Calculated properties

* hexagonal Gd2O3 in P-3m1, (0001) surface, 11.7 Å film: PBEsol EA 2.9 eV [measured: Gd2O3 (Ia-3): electron affinity = 2.5 eV]
* (010) InGa2PSb2 surface in Imm2, orthorhombic, 8.6 Å thick film: PBEsol EA 4.3 eV
* (010) Sn2STe surface in Cm, monoclinic, 8.5 Å thick film: r2SCAN EA 3.8 eV
* Ga6TeS5, sheet: PBE (remark: doubtful) EA 4.1 eV
* (11-20) SiGe surface in P-6m2, hexagonal, H-capped slab of thickness 7.8 Å: r2SCAN EA 3.2 eV
* AlSb in F-43m, (110) surface, 11.0 Å film: PW91 EA 4.3 eV [measured: electron affinity = 3.65 eV (single crystal, (110) face, photoelectric threshold minus gap)]
* HgSe, (110) surface slab, approximately 9 Å thick: WC EA 4.7 eV
* antifluorite Li2Se in Fm-3m, (111) surface, 6.9 Å film: SCAN EA 1.1 eV